Computed values

intermetallic IrCu₂Al₃ (100) (space group Cmmm), 8.4 Å thick film / r2SCAN (remark: doubtful: it includes the strain energy of another functional's geometry) / surface energy γ 1.31 J/m²
BaAsBr (space group Cc) / PET-OMat-S (machine-learned potential) / bulk modulus B 26 GPa
copper indium gallium oxide (Cu₂InGaO₄) (space group P6̄m2), N at the O position (site 4 of 4), substitution level 1/24 / PBE+U / net magnetic moment of the simulation cell (spin only) 1 Bohr magnetons / maximum local spin moment 0.185 Bohr magnetons
ordered Sn₀.₅Si₀.₅O₂ (010) (space group Cmmm), 9.8 Å thick film / PBE / surface energy γ 1.15 J/m²